1. IrPTe (Pmn2₁, No. 31), (010) surface, 14.7-Å-thick slab: SOGGA WF 4.73 eV
2. LaHfNO₂ (I2₁2₁2₁, No. 24), neutral La vacancy (V_La), supercell of 30 atoms: r²SCAN+D3(BJ) net μ_spin per cell 3 Bohr magnetons, maximum local spin moment 0.419 Bohr magnetons